Computed values

SrTa$_{2}$O$_{6}$ (space group No. 55) was studied in HISS, where its calculated bandgap equals 5.48 eV. As measured, SrTa2O6 (phase not stated) has a band gap of 4.4 eV (powder). GePb$_{2}$Te$_{3}$ (space group No. 164) (at 4 gigapascals) was studied in HSE, where its calculated bandgap equals 0.75 eV.